Computed values

Q: What does DFT (PBEsol) give for TiVCrMn(110) surface (P4mm) (10.2 Å thin film)?
A: The surface energy σ is 2.96 J/m².

Task: estimate the r²SCAN+rVV10 result for Tl2SeBr6(101) surface (I4/m) (5.9 Å thin film) (remark: doubtful: it includes the strain energy of another functional's geometry).
Answer: surface energy σ 0.14 J/m²

Q: What does SevenNet-0 (machine-learned potential) give for LiO2(001) surface (Pbca) (11.0 Å thin film)?
A: The surface energy σ is 0.36 J/m².

Task: estimate the DFT (r2SCAN) result for Sc2Te3(010) surface (Immm) (14.4 Å thin film).
Answer: surface energy σ 0.30 J/m²

Task: estimate the rMS-RPBEl result for V8Mo3(110) surface (C2/m) (7.9 Å thin film) (remark: doubtful: it includes the strain energy of another functional's geometry).
Answer: surface energy σ 2.96 J/m²

Task: estimate the rev-vdW-DF2 result for RbAuSeS2(100) surface (C2/c) (12.1 Å thin film) (remark: doubtful: it includes the strain energy of another functional's geometry).
Answer: surface energy σ 0.23 J/m²

Q: What does PET-OMat-S (machine-learned potential) give for the (100) surface of U2Ir2Sn (P4/mbm) (7.6 Å film)?
A: The surface energy σ is 1.50 J/m².

Q: What does DFT (PBEsol) give for NbRhCoGa(110) surface (F-43m) (10.7 Å thin film)?
A: The surface energy σ is 1.92 J/m².

Task: estimate the r²SCAN+SOC result for HfTiN(11-20) surface (P3m1) (12.4 Å thin film) (remark: doubtful: it includes the strain energy of another functional's geometry).
Answer: surface energy σ 2.37 J/m²

Q: What does r²SCAN+SOC give for the (110) surface of Co2ZnGe (P4/mmm) (4.0 Å film)?
A: The surface energy σ is 1.26 J/m².

Task: estimate the DFT (r2SCAN) result for Ta4AuC2As(11-20) surface (P-6m2) (6.5 Å thin film).
Answer: surface energy σ 2.50 J/m²

Q: What does HISS give for Nb5Ru(110) surface (P4/mmm) (4.5 Å thin film) (remark: doubtful: it includes the strain energy of another functional's geometry)?
A: The surface energy σ is 2.66 J/m².

Q: What does r²SCAN+SOC give for HfZr3N2(010) surface (Amm2) (15.2 Å thin film) (remark: doubtful: it includes the strain energy of another functional's geometry)?
A: The surface energy σ is 2.23 J/m².

Q: What does DFT (PBEsol) give for Ta7V6(10-11) surface (R-3m) (8.6 Å thin film)?
A: The surface energy σ is 2.88 J/m².

Q: What does DFT (PBEsol) give for La3Cu2(101) surface (I4/mmm) (3.6 Å thin film)?
A: The surface energy σ is 1.06 J/m².

Task: estimate the hybrid DFT (HSE06) result for MoMnGaC(11-20) surface (P-3m1) (7.4 Å thin film) (remark: doubtful: it includes the strain energy of another functional's geometry).
Answer: surface energy σ 2.00 J/m²